* monolayer MoSe2 on Td-MoTe2: r2SCAN+rVV10 with HSE06 band edges (remark: this method failed a lab check: a barrier's change between two contacts, against spectra) ΦBn 0.959 eV, ΦBp 0.846 eV
* Cr3Ga on BP(001): r2SCAN with HSE06 band edges (remark: this method failed its lab check) ΦBn 0.93 eV, ΦBp 1.02 eV
* Ca contact to InGaAs2(110): r2SCAN with HSE06 band edges (remark: this method failed a lab check: a barrier's change between two contacts on one III–V crystal; this method failed a lab check: a barrier's change between two nitrides or other such compounds on Si or Ge) ΦBn -0.38 eV, ΦBp 0.90 eV
* monolayer MoSe2 on NiTe2: r2SCAN+rVV10 with HSE06 band edges (remark: this method failed a lab check: a barrier's change between two contacts, against spectra) ΦBn 0.807 eV, ΦBp 0.998 eV